Simulation summary

Within PBEsol+DMFT, Co1 Hf1 Mn1 Pt1 (#47) (-0.5% biaxial strain in the (001) plane) is found to have a largest local d moment surviving at long times in the paramagnet of 3.185 μ_B and a max. instantaneous d moment of 3.412 μ_B. Co3 Ni4 Pd1 (#8) was studied in PBEsol+DMFT, where its largest local d moment surviving at long times in the paramagnet equals 1.205 μ_B, its max. instantaneous d moment equals 1.741 μ_B and its ratio of the quasiparticle effective mass to the band mass equals 2.727. Co1 Cu1 Ti4 (#123) (-1% biaxial strain in the (110) plane) was studied in PBEsol+DMFT, where its largest local d moment surviving at long times in the paramagnet equals 0.289 μ_B, its max. instantaneous d moment equals 1.673 μ_B and its ratio of the quasiparticle effective mass to the band mass equals 1.318. Within PBEsol+DMFT, Al2 Co2 Ni1 Ru1 (#156) (at 5 GPa) is found to have a largest local d moment surviving at long times in the paramagnet of 0.341 μ_B, a max. instantaneous d moment of 1.431 μ_B and a ratio of the quasiparticle effective mass to the band mass of 1.607. Within PBEsol+DMFT, Mo2In2C (P63/mmc) (+1% biaxial strain in the (0001) plane) is found to have a largest local d moment surviving at long times in the paramagnet of 0.109 μ_B, a max. instantaneous d moment of 1.754 μ_B and a ratio of the quasiparticle effective mass to the band mass of 1.102. Within PBEsol+DMFT, Fe2 Ge2 Mn2 N1 (#12) is found to have a largest local d moment surviving at long times in the paramagnet of 0.975 μ_B, a max. instantaneous d moment of 2.184 μ_B and a ratio of the quasiparticle effective mass to the band mass of 2.341. Ni3 Se2 (#63) (on the lattice of Ni3Te2) was studied in PBEsol+DMFT, where its largest local d moment surviving at long times in the paramagnet equals 0.424 μ_B, its max. instantaneous d moment equals 1.062 μ_B and its ratio of the quasiparticle effective mass to the band mass equals 2.549. Within PBEsol+DMFT, Mn3GaVSe8 (R3m) is found to have a largest local d moment surviving at long times in the paramagnet of 2.392 μ_B and a max. instantaneous d moment of 2.833 μ_B. CrGa (P21) (on the lattice of CrSn) was studied in PBEsol+DMFT, where its largest local d moment surviving at long times in the paramagnet equals 4.435 μ_B and its max. instantaneous d moment equals 4.510 μ_B. Within PBEsol+DMFT, ordered W0.5Mo0.5N (#187) is found to have a largest local d moment surviving at long times in the paramagnet of 0.111 μ_B, a max. instantaneous d moment of 1.714 μ_B and a ratio of the quasiparticle effective mass to the band mass of 1.088. Within PBEsol+DMFT, MgCo2O3 (C2/m) is found to have a largest local d moment surviving at long times in the paramagnet of 2.873 μ_B and a max. instantaneous d moment of 2.895 μ_B. Cr1 Hg1 Te4 (#10) was studied in PBEsol+DMFT, where its largest local d moment surviving at long times in the paramagnet equals 3.094 μ_B and its max. instantaneous d moment equals 3.364 μ_B. Fe6 N1 O1 (#148) was studied in PBEsol+DMFT, where its largest local d moment surviving at long times in the paramagnet equals 1.543 μ_B, its max. instantaneous d moment equals 2.287 μ_B and its ratio of the quasiparticle effective mass to the band mass equals 3.644. Within PBEsol+DMFT, C1 N1 Ti3 V1 (#38) is found to have a largest local d moment surviving at long times in the paramagnet of 0.189 μ_B, a max. instantaneous d moment of 1.827 μ_B and a ratio of the quasiparticle effective mass to the band mass of 1.221. Ag1 Al4 Co1 Pt2 (#47) was studied in PBEsol+DMFT, where its largest local d moment surviving at long times in the paramagnet equals 0.434 μ_B, its max. instantaneous d moment equals 1.375 μ_B and its ratio of the quasiparticle effective mass to the band mass equals 1.470. Within PBEsol+DMFT, Cr1 Ni1 P1 Pt4 (#123) is found to have a largest local d moment surviving at long times in the paramagnet of 3.599 μ_B and a max. instantaneous d moment of 3.818 μ_B. Within PBEsol+DMFT, Al1 Cu1 F6 (#148) is found to have a largest local d moment surviving at long times in the paramagnet of 1.802 μ_B and a max. instantaneous d moment of 1.848 μ_B. double perovskite LiLa2RuO6 (-1.2% biaxial strain in the (001) plane) was studied in PBEsol+DMFT, where its largest local d moment surviving at long times in the paramagnet equals 2.310 μ_B and its max. instantaneous d moment equals 2.636 μ_B. Al3 Co4 Pt1 (#99) was studied in PBEsol+DMFT, where its largest local d moment surviving at long times in the paramagnet equals 1.195 μ_B, its max. instantaneous d moment equals 1.724 μ_B and its ratio of the quasiparticle effective mass to the band mass equals 3.235. hexagonal FeGe (P6/mmm) (-1.5% uniaxial strain along [0001]) was studied in PBEsol+DMFT, where its largest local d moment surviving at long times in the paramagnet equals 1.155 μ_B, its max. instantaneous d moment equals 1.994 μ_B and its ratio of the quasiparticle effective mass to the band mass equals 2.847. Within PBEsol+DMFT, Ni7 W1 (#225) is found to have a largest local d moment surviving at long times in the paramagnet of 0.451 μ_B, a max. instantaneous d moment of 1.037 μ_B and a ratio of the quasiparticle effective mass to the band mass of 1.882. Within PBEsol+DMFT, Ir8 Ru1 (#139) is found to have a largest local d moment surviving at long times in the paramagnet of 0.119 μ_B, a max. instantaneous d moment of 1.569 μ_B and a ratio of the quasiparticle effective mass to the band mass of 1.027. Within PBEsol+DMFT, Mn2PtIn (F-43m) is found to have a largest local d moment surviving at long times in the paramagnet of 3.702 μ_B and a max. instantaneous d moment of 3.830 μ_B. Within PBEsol+DMFT, Sr2FeMoO6 (P4/mmm) (P4/mmm order with 33% unlike pairs) is found to have a largest local d moment surviving at long times in the paramagnet of 4.282 μ_B and a max. instantaneous d moment of 4.368 μ_B.